Calculated properties

SiO2 on Si(001) (model 2), Si atom (bonded to 1 O at 1.69 Å and 3 Si at 2.35 to 2.45 Å; 1.7 Å from the defect's centre; 2.6 Å into the Si from the interface) at a regular Si-Si bond with added S (charge 0; 1.6 Å into the Si from the interface) in a stack; HSE06 ΔSCF (remark: atoms' shifts narrowly missed their lab check; one small model of the interface; the passivant doesn't stay bonded at the defect; the named bond stays whole, and another breaks; the frozen core made Si's shifts 12% too large in test molecules); core-level Si 2p binding-energy shift (relative to the same atom without the defect): 0.00 eV